When the dissociation of adsorbed Al(C2H5)3 into adsorbed Al(C2H5)2 and C2H5 on the Al/Sc-terminated Al3Sc(111) surface bearing 5.2 I atoms per nm² (1.16 nm² cell) is calculated with r²SCAN+rVV10//rev-vdW-DF2 (remark: the same calculation in rev-vdW-DF2 missed its lab check on clean surfaces' barriers; the saddle has no imaginary mode on a rigid slab; any barrier to entering the layer is left out), the transition-state energy referenced to the vapor-phase reactant is -0.31 eV.
We ran RPBE//rev-vdW-DF2 on the reaction Cu(hfac)(cod)* → Cu(CF3C(O)CC(CF3)O)(cod)* + H* on Al-terminated θ-CuAl2(001) precovered with 1.6 hfac per nm² (1.83 nm² cell, cod: 1,5-cyclooctadiene, hfac: hexafluoroacetylacetonate) (remark: the surface itself rearranges; the layer rearranges into a higher form than its reference, and a lower one may exist) and found that its transition-state energy referenced to the vapor-phase reactant is 2.78 eV.
When the reaction Rh(C2H4)2(acac)* → Rh(CH3C(O)CHC(CH2)O)(C2H4)2* + H* on Rh(111) precovered with 5.7 NH per nm² (1.57 nm² cell, acac: acetylacetonate) is calculated with RPBE//rev-vdW-DF2 (remark: the barrier may be far too high, as the path may not begin at the reactant's lowest pose; any barrier to entering the layer is left out), the transition-state energy referenced to the vapor-phase reactant is 3.35 eV.
When the reaction Mo((CH3)3CN)2(N(CH3)2)2* → Mo(CH3C(CH2)(CH3)N)((CH3)3CN)(N(CH3)2)2* + H* on Mo(321) precovered with 3.0 N(CH3)2 per nm² (1.67 nm² cell) is calculated with rev-vdW-DF2 (remark: this method missed its lab check on clean surfaces' barriers; any barrier to entering the layer is left out), the transition-state energy referenced to the vapor-phase reactant is -0.07 eV.
We ran optB88-vdW//rev-vdW-DF2 on the reaction Ni(dmap)2* → Ni(CH3N(CH3)CHCH(CH3)O)(dmap)* + H* on Ni/Si-terminated NiSi(111) precovered with 3.9 I per nm² (1.54 nm² cell, dmap: 1-dimethylamino-2-propoxide) (remark: the same calculation in rev-vdW-DF2 missed its lab check on clean surfaces' barriers; the barrier may be far too high, as the path may not begin at the reactant's lowest pose; the layer rearranges into a higher form than its reference, and a lower one may exist; any barrier to entering the layer is left out) and found that its transition-state energy referenced to the vapor-phase reactant is -1.77 eV.
We ran optB88-vdW//rev-vdW-DF2 on cleavage of N2H4* to 2 NH2* on Ir(211) at 1.6 EtCp nm⁻² precoverage (1.82 nm² cell) (remark: the same calculation in rev-vdW-DF2 missed its lab check on clean surfaces' barriers; any barrier to entering the layer is left out) and found that its transition-state energy referenced to the vapor-phase reactant is -1.45 eV.
When the reaction HCHO* → CH2* + O* on Ru(0001) precovered with 2.5 acac per nm² (1.59 nm² cell, acac: acetylacetonate) is calculated with rev-vdW-DF2 (remark: this method missed its lab check on clean surfaces' barriers; the barrier may be too high, as the path starts above the reactants' lowest state; any barrier to entering the layer is left out), the transition-state energy referenced to the vapor-phase reactant is -0.40 eV.
We ran RPBE//rev-vdW-DF2 on the reaction Rh(CH2CHCH2)(CO)2* → Rh(CH2CHCH2)(CO)* + CO* on Si-terminated MnP-type RhSi(011) (axes b < a < c) precovered with 7.6 I per nm² (1.58 nm² cell) and found that its transition-state energy referenced to the vapor-phase reactant is 1.52 eV.